First-principles data

[r2SCAN+rVV10] V4W3Mn (P4/mmm), (110) surface, 8.5 Å film: surface energy γ = 3.45 J m-2
[r2SCAN+rVV10] MgSbTe2Br (C2/m) (remark: doubtful: it includes the strain energy of another functional's geometry): ΔE_f = -0.77 eV/atom
[PBEsol] tetragonal MnFe8Co3Ni4 (P4mm) (remark: doubtful): ΔE_f = 0.00 eV/atom
[HSE06] rhombohedral CaCu2Al (R-3m), neutral interstitial Cu (Cu_i), supercell size: 32 atoms: DOS near E_F (about ±0.4 eV) = 0.347 states/eV per atom
[PBEsol] tetragonal HfGeO4 (P-42_1m), (100)-oriented surface, 6.9 Å slab: IP = 7.61 eV
[PBEsol] monoclinic RuCoNi (C2/m), (100)-oriented surface, 20.9 Å slab: surface energy γ = 2.72 J m-2
[HSE06] monoclinic In6Ga (C2/m), neutral In-on-Ga antisite defect (InGa), 28-atom simulation cell, In-rich chemical potentials (remark: doubtful: it includes the strain energy of another functional's geometry): formation energy = 0.20 eV
[PBEsol] hexagonal Y3CuSiSe7 (P6_3), neutral Li interstitial defect (Li_i), supercell size: 24 atoms, reference: pure elements: formation energy = 0.47 eV
[PBEsol] monoclinic ordered Ta0.5Nb0.5As0.5P0.5 (Cm): volume = 16.3 Å³/atom
[LDA] trigonal HfSnS4 (P3m1), neutral S vacancy (VS) (site 4 of 8), supercell size: 48 atoms, reference: pure elements (remark: doubtful: it includes the strain energy of another functional's geometry): formation energy = 1.79 eV
[HSEsol] tetragonal CaHf4Zn5 (P4/mmm), (110)-oriented surface, 7.0 Å slab: DOS near E_F (about ±0.2 eV) = 0.581 states/eV per atom
[r2SCAN+rVV10] orthorhombic ScHfNi (Pnma), (001)-oriented surface, 3.8 Å slab: DOS near E_F (about ±0.2 eV) = 1.267 states/eV per atom
[mTASK] rhombohedral HNiOF (R3m), substitutional Bi impurity at the Ni site (BiNi), substitution level 1/7: total spin magnetic moment of the cell = 11 Bohr magnetons, highest spin magnetic moment among all atomic sites = 1.669 Bohr magnetons
[GFN1-xTB (tight binding)] trigonal Zr2S3 (P-31c) (remark: doubtful: it relaxed to a cell whose proportions differ from the given one's by over 8%): DOS near E_F (about ±0.4 eV) = 2.598 states/eV per atom
[HSE06] hexagonal ordered LaNiGe0.5Si0.5 (P-6m2), (11-20)-oriented surface, 6.1 Å slab: calculated E_g = 0.00 eV
[PBEsol] YMnGe, slab cut parallel to the (001) plane, thickness: approx. 14 Å, indexing: ordered cell, substitution: Ga for outermost Y: WF = 4.76 eV
[PBEsol] Co4Ni3 (Immm), (100) surface, 3.6 Å film: surface energy γ = 2.83 J m-2
[r2SCAN+D3(BJ)] MgAg2Cu (I4/mmm), (100) surface, 10.0 Å film: WF = 4.02 eV
[PBEsol] tetragonal Mg2Ag2In (P4/mbm), (100)-oriented surface, 7.5 Å slab (remark: doubtful): DOS near E_F (about ±0.2 eV) = 0.396 states/eV per atom
[PBEsol] tetragonal CaY4Pt5 (P4/mmm): lowest optical phonon frequency at Γ (imaginary shown as negative) = 32.96 cm-1
[vdW-DF3-opt1] tetragonal Ag2WSe4 (I-42m), free-standing 2D crystal, layer number N = 1 (remark: doubtful: it includes the strain energy of another functional's geometry): ΔE_f = -0.06 eV/atom
[r²SCAN] hexagonal close-packed Al, substitutional Nb dopant (NbAl), dopant: Nb, 5.56% (remark: doubtful: the k-mesh, or the interpolation on it, may be too coarse): DOS near E_F (about ±0.4 eV) = 0.394 states/eV per atom
[LDA] orthorhombic GaTaO4 (Pnc2): calculated minimum direct band gap = 3.568 eV
[HSE06] tetragonal ordered MgSn0.5Si0.5As2 (I-4), (100)-oriented surface, 15.0 Å slab: surface energy γ = 0.81 J m-2
[SevenNet-l3i5 (machine-learned potential)] Y2AgNi3Ge4 (C222), La substituting for Y, 1 in 6: substitutional energy = -0.20 eV
[LDA] Fe2CoGe (F-43m), Zr substituting for Co, 1 in 8 (remark: doubtful: it includes the strain energy of another functional's geometry): substitutional energy = 1.25 eV
[r²SCAN] Si4C3Ge (Amm2), neutral Ge vacancy, 32-atom cell, from the pure elements (remark: doubtful): formation energy = -0.78 eV
[mBEEF] tetragonal MgNb2Ir3 (P4/mmm): DOS near E_F (about ±0.2 eV) = 0.765 states/eV per atom
[PBEsol] HfTiMoNi (P4mm): B_0 = 169 GPa
[MS0] monoclinic ScInGaN3 (Cm), neutral Sc-on-Ga antisite defect (ScGa) (site 1 of 2), supercell size: 36 atoms, reference: pure elements (remark: doubtful: it includes the strain energy of another functional's geometry): formation energy = -2.74 eV
[HSE12s] ScCoTiSi2 (C2/m), Mn substituting for Co, 1 in 6: DOS near E_F (about ±0.4 eV) = 0.333 states/eV per atom
[r²SCAN] YRh4Ga6 (P-6m2), Pt substituting for Rh (9-fold site), 1 in 12: substitutional energy = -0.33 eV